Simulation summary

Compound & Symmetry & System & Theory & Remark & Formation enthalpy [eV] \\
\hline
LaNi$_{6}$Cu$_{6}$ & C2/m, No. 12 & neutral Cu vacancy (V$_{\mathrm{Cu}}$) (site 2 of 3), 26-atom cell, from the pure elements & HSE06 & doubtful: it includes the strain energy of another functional's geometry & 1.04 \\